Rh$_{2}$Pt$_{9}$Cu (#123) / r²SCAN / Weiss constant θ 89 K